{"compound": "TaMo3", "space_group": "#225", "method": "rev-vdW-DF2", "formation energy per atom [eV per atom]": -0.12}
{"compound": "As2OS2", "space_group": "#36", "method": "HSE06+D3(BJ)", "formation energy per atom [eV per atom]": -0.39}
{"compound": "CsRbSnBrCl3I2", "space_group": "#5", "method": "SevenNet-0 (machine-learned potential)", "formation energy per atom [eV per atom]": -1.36}
{"compound": "YTiPtPd", "space_group": "#216", "method": "optB86b-vdW", "formation energy per atom [eV per atom]": -0.75}
{"compound": "CsRbNa2Cd2O4", "space_group": "Cm", "method": "LDA", "formation energy per atom [eV per atom]": -1.30}
{"compound": "Ga4NPAs2", "space_group": "#38", "method": "OFR2", "remark": "doubtful: it includes the strain energy of another functional's geometry", "formation energy per atom [eV per atom]": -0.27}
{"compound": "HfMnGe", "space_group": "#189", "method": "r2SCAN", "formation energy per atom [eV per atom]": -0.64}
{"compound": "calcium scandate (CaSc2O4)", "space_group": "#227", "method": "PBEsol", "formation energy per atom [eV per atom]": -3.47}